Calculations on Ag (100) [Fm$\bar{3}$m] grown on Ni$_5$Ge$_3$ (100) [C2] with r2SCAN+rVV10 yield a work of separation per unit area of 2.42 J/m2, a shortest interfacial contact distance of 2.44 Å and an interfacial contact potential of -0.502 eV.

With r2SCAN+rVV10, we obtain for P6/mmm TaB2(10-11) on Pnma Pd3B(001) a work of separation per unit area of 3.15 J/m2, a shortest interfacial contact distance of 1.85 Å and an interfacial contact potential of -0.443 eV.